First-principles data

AgMnInTe3 (Cm), spins parallel by B3LYP -> largest spin moment on one atom 4.335 μB
Cu2CrSe4 (Aem2) by HSE -> largest spin moment on one atom 2.517 μB